{"formula": "TaRuCo2", "sg": "P4/mmm", "case": "+2.4% [100] uniaxial strain, lateral dimensions fixed", "xc": "BEEF-vdW", "lowest optical phonon frequency at Γ (imaginary shown as negative) [cm^-1]": 132.5}
{"formula": "B3AlNP3", "sg": "Amm2", "xc": "SevenNet-0 (machine-learned potential)", "θD from the mean sound velocity [K]": 603.7}
{"formula": "Pt5PbP", "sg": "P4/mmm", "case": "-2.4% biaxial strain parallel to (110)", "xc": "hybrid DFT (HSE06)", "density of states within about 0.2 eV of the Fermi energy [states/eV per atom]": 0.309, "strain energy per atom [meV atom⁻¹]": 23.86, "mean biaxial stress (tension positive) [GPa]": -10.04}
{"formula": "Zr2ReTe6", "sg": "C2/m", "xc": "mBEEF", "remark": "doubtful", "net magnetization [μB/atom]": 0.16}
{"formula": "Sb2S2Se", "sg": "Immm", "xc": "MVS", "remark": "doubtful", "onset energy of strong light absorption (abs. coeff. 10/μm) [eV]": 0.820}
{"formula": "VMo2NbO8", "sg": "P2/m", "xc": "DFT (PBEsol)", "V/N [Å³ per atom]": 10.7}
{"formula": "MnCu14Ge", "sg": "P4/mmm", "xc": "DFT (PBEsol)", "bulk modulus B [GPa]": 158}
{"formula": "RuIn3", "sg": "P42/mnm", "case": "+1.5% biaxial strain parallel to (110), zero out-of-plane strain", "xc": "hybrid DFT (HSE06)", "mean nearest-neighbour (NN) spacing [angstrom]": 2.688, "distance from indium to the closest atom in its first coordination shell [angstrom]": 2.652, "distance from In to its farthest first-shell neighbor [angstrom]": 2.803}